Computed values

Pb₂MnAlO₂(BO₃)₂ (P2₁/c) / r2SCAN+U / principal EFG component V_zz at the Pb site -23.7 ×10²¹ V/m² / EFG asymmetry (Pb) 0.95 / principal EFG component V_zz at the Mn site -1.82 ×10²¹ V/m² / EFG asymmetry (Mn) 0.24 / magnitude of the Mn quadrupole coupling constant 14.6 MHz / highest NQR transition frequency for Mn 4.32 MHz
YCoF₆ (C2) / r2SCAN+U / Bader partial charge averaged over Y sites 2.43 e / Bader partial charge averaged over Co sites 2.04 e / Bader partial charge averaged over F sites -0.75 e
Nb₄VSi₃ (I4/mcm) / DFT (r2SCAN) / shortest Si–Si bond length 2.47 Å / shortest V–V bond length 2.47 Å / minimum vanadium–silicon bond distance d_min 2.53 Å / minimum niobium–silicon bond distance d_min 2.64 Å
C₂₂H₁₄Cl₂O (Pc) / hybrid DFT (HSE06) / calculated band gap 2.65 eV
NASICON-type Na₄Zr₂Ge₃O₁₂ / DFT (r2SCAN) / hydrostatic pressure coefficient of the energy gap 34.2 meV/GPa / calculated hydrostatic deformation potential of the gap (dE_g/dlnV) -3.07 eV / calculated hydrostatic deformation potential of the lowest direct gap (dE/d ln V) -3.07 eV / inverse volume compressibility 89.8 GPa
Ba₂Mn₂S₅ (C2/m) / DFT (r2SCAN) / hole effective mass along a direction 19° from [101] 0.27 m_0 / hole eff. mass (b direction) 1.2 m_0 / hole effective mass along a direction 8° from [10−1] 4.5 m_0
LaNi₂SbN (Cmcm) / DFT (r2SCAN) / rigidity modulus 54.3 GPa / tensile modulus 143 GPa / Poisson's coefficient ν 0.31 / ρ 7.99 g/cm3 / inverse volume compressibility 126 GPa / universal anisotropy factor A_U 0.26
Ho₄Rh₇Ge₆ (Im-3m) / DFT (r2SCAN) / DOS at the Fermi level 0.50 per eV per atom
BaPtPb₃ (I4mm) / DFT (r2SCAN) / CIELAB lightness 80 / color coordinate a* 0.00 / CIELAB b* 3 / chroma C* 3
CaYPd₄Al₂ (P-6m2) / DFT (r2SCAN) (remark: metallic, and in good metals electrons carry most of the heat) / electronic thermal conductivity LσT at 300 K (Wiedemann–Franz) 51 W/m-K / B/G ratio 2.48 / speed of longitudinal sound waves 4.40 km s⁻¹ / transverse elastic wave velocity v_t 2.25 km s⁻¹ / average speed of sound 2.52 km s⁻¹ / T_D 281 K / κ_L,min 0.69 W/m-K
Cs₂NaCuF₆ (Fm-3m) / DFT (r2SCAN) / largest spin magnetic moment in an atom-centered sphere 1.21 Bohr magnetons
BaLaBiFeO₆ (Cm) / r2SCAN+U / magnetization 0.34 T / spin polarization P at the Fermi energy -39 %